ZrMoSi (010) surface (Pnma, No. 62), 7.0 Å thick film by HSE → work function 3.83 eV
Ta3Mo (P21/m), (010) surface, 4.6 Å film by HSE → calculated band gap 0.00 eV